Mo3 Ta4(0001) (No. 166), d_slab = 19.6 Å / r2SCAN / density of states within about 0.2 eV of the Fermi energy 0.773 states/eV per atom
Ga1 N1 Ti2(112̄0) (No. 160), d_slab = 7.4 Å / PBEsol / density of states within about 0.2 eV of the Fermi energy 0.782 states/eV per atom
NiSnSb (Pmn21) / LDA / density of states within about 0.2 eV of the Fermi energy 0.344 states/eV per atom
Ni2GaGe2 (Pmmn), (100) surface, 4.0 Å film / HSE06 / density of states within about 0.2 eV of the Fermi energy 0.373 states/eV per atom
Au1 Sn1(110) (No. 123), d_slab = 4.9 Å / PBEsol+D3(BJ) (remark: doubtful) / density of states within about 0.2 eV of the Fermi energy 0.546 states/eV per atom
Fe4 Hf5 Mn1(110) (No. 123), d_slab = 6.6 Å / r2SCAN / density of states within about 0.2 eV of the Fermi energy 0.840 states/eV per atom / spin polarization P close to the Fermi level -40.82 % / largest single-site spin moment (m_max) 3.527 μ_B
Ag1 Pd1 Zn2 (No. 225) / HISS / density of states within about 0.2 eV of the Fermi energy 0.247 states/eV per atom / mean Fermi speed 14.38 10⁵ m/s
Ga1 Mg1 Ru1(110) (No. 107), d_slab = 6.7 Å / PBEsol / density of states within about 0.2 eV of the Fermi energy 0.679 states/eV per atom
Al5 Ta4 (No. 139) / r²SCAN+SOC / density of states within about 0.2 eV of the Fermi energy 0.327 states/eV per atom
Al1 Ir3 V2 (No. 123) / HSEsol+SOC / density of states within about 0.2 eV of the Fermi energy 0.592 states/eV per atom
MgGa2, (0001) film, about 10 Å thick, with Sn for the outermost Ga / HSE06 / density of states within about 0.2 eV of the Fermi energy 0.302 states/eV per atom
Ge1 Rh2 Si1 Zn4 (No. 187) / HSE06 / density of states within about 0.2 eV of the Fermi energy 0.162 states/eV per atom
Al4 Co1 Rh1 Ru2 (No. 160) / r²SCAN-L / density of states within about 0.2 eV of the Fermi energy 0.394 states/eV per atom
Y2PdGa (Fm-3m), (110) surface, 12.4 Å film / rMS-RPBEl / density of states within about 0.2 eV of the Fermi energy 0.742 states/eV per atom
CaPd2PAs (I4mm), (100) surface, 8.4 Å film / PBEsol / density of states within about 0.2 eV of the Fermi energy 0.379 states/eV per atom
Mn1 S6 V2 (No. 12) / rVV10 / density of states within about 0.2 eV of the Fermi energy 0.392 states/eV per atom / spin polarization P close to the Fermi level -41.86 % / largest single-site spin moment (m_max) 1.773 μ_B
MnNi2Ga3 (P4/mmm), (110) surface, 7.7 Å film / r2SCAN (remark: doubtful) / density of states within about 0.2 eV of the Fermi energy 0.491 states/eV per atom
Sc2 Y3(001) (No. 15), d_slab = 4.1 Å / HSE06 / density of states within about 0.2 eV of the Fermi energy 1.096 states/eV per atom
Co2 Ga5 La1(010) (No. 71), d_slab = 13.7 Å / HSE03 / density of states within about 0.2 eV of the Fermi energy 0.386 states/eV per atom
Al2 Ni1 Ta1(110) (No. 123), d_slab = 8.0 Å / r2SCAN / density of states within about 0.2 eV of the Fermi energy 0.461 states/eV per atom
VCo5 (Cmmm) / LDA / density of states within about 0.2 eV of the Fermi energy 1.529 states/eV per atom / spin polarization P close to the Fermi level -11.61 % / largest single-site spin moment (m_max) 0.800 μ_B
Co1 Ir2 Ru3(101̄0) (No. 164), d_slab = 4.6 Å / r²SCAN+rVV10 / density of states within about 0.2 eV of the Fermi energy 1.226 states/eV per atom / spin polarization P close to the Fermi level -6.86 % / largest single-site spin moment (m_max) 2.043 μ_B
Hf1 Mo1 Se10 Sn3 (No. 8), nanosheet, 1-layer-thick film / r²SCAN+rVV10 / density of states within about 0.2 eV of the Fermi energy 0.245 states/eV per atom
Sc3Ru2Al (P4/mmm), (101) surface, 12.3 Å film / PBEsol / density of states within about 0.2 eV of the Fermi energy 0.693 states/eV per atom
N5 Ti2 Zr3(110) (No. 139), d_slab = 8.9 Å / r2SCAN / density of states within about 0.2 eV of the Fermi energy 0.416 states/eV per atom
Fe1 Mn1 Ti2 (No. 225) / r2SCAN (remark: doubtful) / density of states within about 0.2 eV of the Fermi energy 0.636 states/eV per atom / mean Fermi speed 4.042 10⁵ m/s / spin polarization P close to the Fermi level -66.04 % / largest single-site spin moment (m_max) 1.013 μ_B
Sc1 Zn2 Zr1, slab model of the (010) surface, film thickness ~14 Å, {110}-oriented with respect to the parent cubic axes, Lu in place of the outermost Sc / r2SCAN / density of states within about 0.2 eV of the Fermi energy 0.746 states/eV per atom
Ni8 Ru1(110) (No. 139), d_slab = 10.5 Å / r2SCAN / density of states within about 0.2 eV of the Fermi energy 1.032 states/eV per atom / spin polarization P close to the Fermi level -58.24 % / largest single-site spin moment (m_max) 1.516 μ_B
Au4 Cu3(100) (No. 139), d_slab = 7.3 Å / optPBE-vdW / density of states within about 0.2 eV of the Fermi energy 0.311 states/eV per atom
Ir4 Rh1(101̄1) (No. 166), d_slab = 4.7 Å / vdW-DF-C09 / density of states within about 0.2 eV of the Fermi energy 1.517 states/eV per atom
Ga2 La1 Pd1 Rh1(100) (No. 129), d_slab = 8.7 Å / LDA / density of states within about 0.2 eV of the Fermi energy 0.771 states/eV per atom
Au1 In1 Ni2(100) (No. 119), d_slab = 3.8 Å / LDA / density of states within about 0.2 eV of the Fermi energy 1.310 states/eV per atom / spin polarization P close to the Fermi level -53.75 % / largest single-site spin moment (m_max) 0.363 μ_B